DFT results

B3N2As (R32, #155), under biaxial strain of -0.75% in the (0001) plane; r2SCAN+rVV10; energy relative to the unstrained cell: 1.804 meV/atom; mean in-plane stress, positive in tension: -2.950 GPa